* Pt2CuAg (R-3m): r2SCAN field gradient Vzz (Cu) -2.74 ×10²¹ V/m², field gradient's asymmetry (Cu) 0.00, quadrupole coupling size (Cu) 14.6 MHz, highest NQR line (Cu) 7.29 MHz, field gradient Vzz (Ag) -4.45 ×10²¹ V/m², field gradient's asymmetry (Ag) 0.00
* EuHgSn (P6₃mc): r2SCAN mean interband ε2 from 800 to 2500 nm 21